{"formula": "Ti diffusion along the coincidence-site-lattice interface between Ir(111) and O-terminated α-quartz SiO2(0001)", "case": "matched at 13:4 surface cells, rotated by 13.9°, SiO2 strained by -0.4% and -0.4%", "xc": "RPBE", "remark": "the same calculation in r2SCAN missed its lab check; an idealized interface", "migration barrier of the pair of substitutional Ti and a vacancy on Ir sites (along [-101]) [eV]": 2.57, "migration barrier of the pair of substitutional Ti and a vacancy on Ir sites (along [1-21]) [eV]": 2.57, "migration barrier of the Ti interstitial or interstitialcy (along [-101]) [eV]": 1.87, "migration barrier of the Ti interstitial or interstitialcy (along [1-21]) [eV]": 1.87}
{"formula": "Ti diffusion along the coincidence interface of Ir(111) with Ti-terminated TiN(111)", "case": "matched at 16:13 surface cells, rotated by 13.9°, TiN strained by 0.8% and 0.8%", "xc": "RPBE", "remark": "the same calculation in r2SCAN missed its lab check; an idealized interface; metastable, as the host can rebuild around the defect", "migration barrier of the pair of substitutional Ti and a vacancy on Ir sites (along [-101]) [eV]": 2.46, "migration barrier of the pair of substitutional Ti and a vacancy on Ir sites (along [1-21]) [eV]": 2.46}